Simulation summary

BaCaVO(PO4)2 [P21/c] / r2SCAN+U (remark: without LO-TO splitting) / top zone-centre optical mode 1167 cm⁻¹
Be3P2 [P42/nmc], at 300 K / DFT (r2SCAN) / ω at 50% κph accumulation 111 cm⁻¹ / ω at 90% κph accumulation 210 cm⁻¹
In₈Mg₄Ba [I4/mmm] / DFT (r2SCAN) / phonon energy at which the cumulative resistivity at 77 K reaches 50% of its total 6.9 meV
Ge₂OF₄ [Cc] / r2SCAN and r2SCAN+rVV10 (remark: signs depend on the cell's orientation) / EO coefficient r33 5.51 pm/V / EO coefficient r11 4.91 pm/V / EO coefficient r62 3.36 pm/V / EO coefficient r53 2.83 pm/V / EO coefficient r13 -2.83 pm/V / EO coefficient r42 2.55 pm/V